Within DFT (r2SCAN), a neutral missing Ni atom (VNi) (next to 3 Ge and 3 Ni) in Sr2Ni4GeSi (space group P-3m1, trigonal) (32-atom supercell, referenced to the pure elements) is found to have a defect formation energy of 0.5 eV.